Computed values

crystal, symmetry, system, theory, result
Fe3Ni4Zn, P4/mmm, -, r²SCAN, mean atomic volume 11 A^3/atom
Y2WO6, C2/c, -, HSE06, calculated minimum direct energy gap 4.19 eV; calculated E_gap with SO coupling 4.06 eV
CdSSe, Pca21, -, r²SCAN, crystal density 5.37 g cm⁻³; decomposition energy (negative if stable) 76 meV/atom; cohesion energy 2.64 eV per atom
Cd3HgSe8, R-3, hydrogen in an interstitial position, "the study of a defect (r2SCAN+rVV10, against HSE06's band edges)", "E_form (mid-gap Fermi level, growth conditions favoring the defect) 1.11 eV"
Cu4AgAu3, I4/mmm, -, r²SCAN, crystal density 13.66 g cm⁻³; decomposition energy (negative if stable) 34 meV/atom; cohesion energy 3.61 eV per atom; DOS at the Fermi level 0.28 per eV per atom
N6Ti5, P-4m2, -, r²SCAN, percentage area of the main crystallographic form in the equilibrium habit 92 %; flatness of the crystal's equilibrium form 23.37; elongation of the Wulff shape 1; sphericity Ψ of the equilibrium particle shape 0.27
Ba7Cu4Ir4LiO24, P1, -, r2SCAN+U, crystal density 7.46 g cm⁻³; decomposition energy (negative if stable) 68 meV/atom; DOS at the Fermi level 0.35 per eV per atom
Zr2BeAl3, R-3m, -, r²SCAN, mean atomic volume 17 A^3/atom